| compound | space group | case | functional | remark | result | observed |
|---|---|---|---|---|---|---|
| MoSi2-type Au₂Al | - | - | DFT (r2SCAN) | - | DOS within ~0.2 eV of E_F 0.221 states/eV per atom; ⟨v_F⟩ 12.33 10⁵ m/s | - |
| ordered Hf₀.₂₅Zr₀.₂₅Ti₀.₅Si | Pm, no. 6 | - | DFT (PBE) | - | DOS within ~0.2 eV of E_F 0.295 states/eV per atom | - |
| YCo5 | P6/mmm | - | DFT (PBEsol) | - | DOS within ~0.2 eV of E_F 1.509 states/eV per atom; spin polarization near the Fermi level -78.32 %; maximum atom-resolved spin moment 1.567 μ_B | ordered moment = 1.74 μB (CaCu5 type, for Co, neutron diffraction) |
| L10 PtZn | - | - | DFT (PBE) | - | DOS within ~0.2 eV of E_F 0.226 states/eV per atom; ⟨v_F⟩ 11.34 10⁵ m/s | - |
| Si2GeSn | P3m1 | -0.75% uniaxial strain along [1-100] | DFT (PBEsol) | - | DOS within ~0.2 eV of E_F 0.126 states/eV per atom; energy difference ΔE with respect to the unstrained lattice 0.355 meV/atom; axial stress under uniaxial loading (tensile positive) -0.603 GPa | - |
| B2 NbRu | Pm-3m | - | DFT (PBE) | - | DOS within ~0.2 eV of E_F 1.619 states/eV per atom; ⟨v_F⟩ 3.147 10⁵ m/s | - |
| Ag₃Ga₃Sn₂ | Pmm2, no. 25 | under 2 GPa | PBEsol+D3(BJ) | - | DOS within ~0.2 eV of E_F 0.390 states/eV per atom | - |
| WC-type ZrTe | - | +1.5% biaxial strain parallel to (0001) | r2SCAN+SOC | doubtful | DOS within ~0.2 eV of E_F 0.150 states/eV per atom | - |
| ordered Hf₀.₇₅Ti₀.₂₅C | Pmmm, no. 47 | (001) in-plane biaxial strain of +2%, no out-of-plane cell relaxation | DFT (PBE) | - | DOS within ~0.2 eV of E_F 0.140 states/eV per atom | - |
| ordered Cd₀.₈Zn₀.₂S₀.₆Te₀.₄ | I4mm, no. 107 | - | DFT-LDA | doubtful | DOS within ~0.2 eV of E_F 0.185 states/eV per atom | - |
| DyYN₂ | P4/mmm, no. 123 | - | DFT-LDA | - | DOS within ~0.2 eV of E_F 3.150 states/eV per atom; ⟨v_F⟩ 0.365 10⁵ m/s; spin polarization near the Fermi level -98.62 %; maximum atom-resolved spin moment 4.923 μ_B | - |
| corundum-type Ti₂O₃ | R3̄c, no. 167 | ε_[0001] = +0.5%, uniaxial | DFT (PBEsol) | doubtful | DOS within ~0.2 eV of E_F 0.421 states/eV per atom | - |
| TiHfSi2 | Pmmm | - | rSCAN | - | DOS within ~0.2 eV of E_F 0.451 states/eV per atom; ⟨v_F⟩ 4.818 10⁵ m/s | - |
| VBC | P6̄m2, no. 187 | -1.2% biaxial strain parallel to (112̄0) | DFT-LDA | - | DOS within ~0.2 eV of E_F 0.610 states/eV per atom; ⟨v_F⟩ 4.587 10⁵ m/s; energy difference ΔE with respect to the unstrained lattice 3.618 meV/atom; average of the two in-plane principal stresses (tension taken as positive) -7.330 GPa | - |
| Mn2PI | R-3m | - | DFT (PBE) | not the ground state | DOS within ~0.2 eV of E_F 0.661 states/eV per atom; ⟨v_F⟩ 2.562 10⁵ m/s; spin polarization near the Fermi level -25.74 %; maximum atom-resolved spin moment 2.504 μ_B | - |
| NbRh | Pmma, no. 51 | ε_[010] = +1%, uniaxial | SCAN | - | DOS within ~0.2 eV of E_F 0.936 states/eV per atom; ⟨v_F⟩ 4.108 10⁵ m/s | - |